DFT results

Si0.75Ge0.25(001)/SiO2 interface with Si0.75Ge0.25 pseudomorphically strained to Si, Si dangling bond (backed by two Si and one Ge, a centre of the Pb family) with B in place of the Si near the interface, depth in Si0.75Ge0.25 = 0.9 Å, relative to interface 1 by TASK (remark: one site in one model; the same calculation in HSE06 missed its lab check) → energy of the 0/-1 transition level relative to the valence-band edge of Si0.75Ge0.25 0.69 eV
Si vacancy near the interface in a HfO2/SiO2/Si0.75Ge0.25(001) stack, Si0.75Ge0.25 strained to Si, site 7.3 Å inside Si0.75Ge0.25 from interface 4, where the lower (001) face of Si0.75Ge0.25 meets SiO2, with 1 Ge and 3 Si nearest neighbours by TASK (remark: one site in one model; a nearby site is lower; a lower state of another sort isn't counted; includes a wider rearrangement of the stack; not converged with the cell's size; the same calculation in HSE06 missed its lab check) → energy of the 0/-1 transition level relative to the valence-band edge of Si0.75Ge0.25 0.12 eV, energy of the -1/-2 transition level relative to the valence-band edge of Si0.75Ge0.25 0.42 eV
Au on Si's site near the interface of pseudomorphic Si0.75Ge0.25 on Si(001), 2.0 Å into Si from interface 1, 4-fold Si-coordinated site by TASK (remark: one site in one model) → energy of the 0/-1 transition level relative to the valence-band edge of Si0.75Ge0.25 0.23 eV